DFT results

Q: What does DFT-PBEsol give for Mg2SeTe (Pmn21)?
A: The modulus of rigidity (Hill average) is 12.63 GPa, the modulus of elasticity (Hill average) is 34.38 GPa, the Voigt-Reuss-Hill Poisson ratio ν_VRH is 0.361, the longitudinal wave velocity of the polycrystalline aggregate is 4.021 km/s and the polycrystalline transverse sound velocity is 1.876 km/s.

Q: What does DFT (LDA) give for Cs1 I1 (Pm-3m) (same cell size and shape as TlI)?
A: The modulus of rigidity (Hill average) is 22.24 GPa, the modulus of elasticity (Hill average) is 58.26 GPa, the C11 is 65.23 GPa, the C12 is 43.94 GPa and the C44 is 36.24 GPa.
Experiment gives unstrained Cs1 I1 (cubic, Pm-3m) a shear modulus of 7.1 GPa (293 K, polycrystal average from single-crystal data) and a Young's modulus of 18 GPa (293 K, polycrystal average from single-crystal data).

Q: What does MACE-MPA-0 (machine-learned potential) give for Hf1 P2 S6 (Fdd2)?
A: The modulus of rigidity (Hill average) is 4.53 GPa, the modulus of elasticity (Hill average) is 11.78 GPa, the Voigt-Reuss-Hill Poisson ratio ν_VRH is 0.300, the longitudinal wave velocity of the polycrystalline aggregate is 2.379 km/s, the polycrystalline transverse sound velocity is 1.271 km/s and the elastic-constant Debye temperature TD is 138.4 K.

Q: What does PET-OMat-S (machine-learned potential) give for B1 Hf4 N1 S2 (P-3m1)?
A: The modulus of rigidity (Hill average) is 105.2 GPa, the modulus of elasticity (Hill average) is 257.7 GPa, the C11 is 270.6 GPa, the C12 is 90.98 GPa, the C13 is 93.19 GPa and the C33 is 312.0 GPa.

Task: estimate the DFT (r2SCAN) result for SrMg2P2 (P-3m1).
Answer: modulus of rigidity (Hill average) 45.22 GPa, modulus of elasticity (Hill average) 108.0 GPa, C11 119.5 GPa, C12 34.21 GPa and C13 28.36 GPa

Q: What does r2SCAN+rVV10 give for trigonal Se?
A: The modulus of rigidity (Hill average) is 11.24 GPa, the modulus of elasticity (Hill average) is 28.59 GPa, the C11 is 22.78 GPa, the C12 is 8.46 GPa and the C13 is 21.51 GPa.
When it is measured, the shear modulus is 6.46 GPa (gray), the Young's modulus is 23.4 GPa (trigonal, isotropic value calculated from elastic data), the C11 is 18.7 GPa (hexagonal, single crystal, 300 K), the C12 is 7.1 GPa (hexagonal, single crystal, 300 K) and the C13 is 26.2 GPa (hexagonal, single crystal, 300 K).

Q: What does MACE-MPA-0 (machine-learned potential) give for Al8 Cu1 Nb1 Rh2 (Cmmm)?
A: The modulus of rigidity (Hill average) is 51.46 GPa and the modulus of elasticity (Hill average) is 134.1 GPa.

Q: What does PET-MAD-S 1.6 (machine-learned potential) give for Mo1 Nb4 W3 (Pm)?
A: The modulus of rigidity (Hill average) is 63.43 GPa, the modulus of elasticity (Hill average) is 168.5 GPa, the Voigt-Reuss-Hill Poisson ratio ν_VRH is 0.328, the longitudinal wave velocity of the polycrystalline aggregate is 4.458 km/s, the polycrystalline transverse sound velocity is 2.254 km/s and the elastic-constant Debye temperature TD is 292.9 K.